According to evGW0@r²SCAN, Hg3MgSeTe3 (Pmm2) has a theoretical direct gap Eg,dir of 0.484 eV.
According to rev-vdW-DF2, Cd2AsBr (I-42d) has a theoretical direct gap Eg,dir of 0.484 eV.
According to SCAN0, Al₂Sc₃N₅ (R3̄m) (+3% biaxial strain in the (0001) plane) has a theoretical direct gap Eg,dir of 4.029 eV.
According to GGA-PBEsol, AlNaO₂ (I4̄2d) has a theoretical direct gap Eg,dir of 4.229 eV.